First-principles data

BaAu2SiO3Se (P1) was studied in SevenNet-0 (machine-learned potential), where its heat of formation equals -1.49 eV atom⁻¹. Within vdW-DF3-opt2, Ag3Ge (Pm-3m) is found to have a heat of formation of 0.10 eV atom⁻¹. Ga5Al3TeSe7 (P3m1) was studied in r2SCAN+D3(BJ), where its direction-averaged hole mass mh (harmonic mean) equals 0.280 m0. YAu2Tl (Fm-3m) was studied in PET-OMat-S (machine-learned potential), where its lowest optical phonon frequency at Γ (imaginary shown as negative) equals 56.92 cm^-1. Ru3ZrSi2 (P-3m1) was studied in LDA, where its volume equals 13.5 Å³/atom. TaCo2As2 (P-3m1) (at the lattice parameters of TaCo2P2) was studied in r2SCAN, where its mean density of states in a window of roughly ±0.2 eV centred on EF equals 0.479 states/eV per atom. Within PBEsol, Au3Zn (P4/mmm) (remark: without LO-TO splitting) is found to have a highest Γ-point phonon frequency of 180 cm^-1. Within PBEsol, KBrF2 (R-3m) is found to have a volume of 23.8 Å³/atom. Al2O3 (R3m) was studied in HSE06, where its theoretical smallest direct gap equals 6.065 eV. In experiments on Al2O3 (hR10, R-3c), the band gap is 8.7 eV (ceramic, >99% purity). Within PET-MAD-S 1.6+D3(BJ) (machine-learned potential), tetragonal rutile SnO2 (under +1.2% shear between [001] and [110]) is found to have a lowest optical phonon frequency at Γ (imaginary shown as negative) of 110.3 cm^-1. anatase (TiO2) was studied in r2SCAN, where its Voigt–Reuss–Hill shear modulus equals 62.72 GPa, its VRH Young's modulus equals 170.1 GPa, its C11 equals 370.2 GPa, its C12 equals 150.3 GPa, its C13 equals 150.1 GPa and its C33 equals 207.9 GPa. As measured, TiO2 (rutile, P42/mnm) has a shear modulus of 115 GPa and a Young's modulus of 290 GPa. Ir6Zn3Al2Ga (Immm) (under +3.6% shear between [001] and [010]) was studied in SevenNet-l3i5 (machine-learned potential), where its energy relative to the unstrained structure equals 4.629 meV atom⁻¹ and its shear stress τ equals 2.981 GPa.